crystal, symmetry, system, theory, remark, result
VHfN2, #123, -2.4% uniaxial strain along [100], PBE, not the ground state, electronic density of states near the Fermi level (within about 0.2 eV) 0.697 states/eV per atom; average Fermi velocity 3.687 10⁵ m/s; spin polarization around the Fermi energy 48.52 %; largest local spin magnetic moment μ_spin 1.287 μ_B; σ_uniaxial (tensile > 0) -9.027 GPa
Na3LiS4, P-3m1, +2.4% biaxial strain in the (0001) plane, PBEsol, -, calculated Eg^dir 1.398 eV